Calculated properties

- BaInSe$_{2}$Br (space group C222$_{1}$): r2SCAN+rVV10 theoretical density 4.81 g cm⁻³, signed distance to the hull of all other phases (positive above) 72 meV per atom, cohesive energy 3.92 eV per atom
- K$_{2}$PaF$_{7}$ (space group C2/c): r2SCAN+rVV10 B$_{0}$ 46 GPa